DFT results

Compound  Space group  System  Functional  Remark  Formation energy [eV/atom]
InAlSbAs  Pmn2$_1$, #31  -  LAK  doubtful: it includes the strain energy of another functional's geometry  -0.4
MoPI  P63mc  sheet, 1 layer  r2SCAN+rVV10  -  0.1
lanthanum platinum silicide LaPt$_2$Si$_2$  P4/nmm, #129  -  PBE  -  -1.1
FeNiSi  Cmcm  -  PBE  not the ground state; doubtful: it includes the strain energy of another functional's geometry  -0.3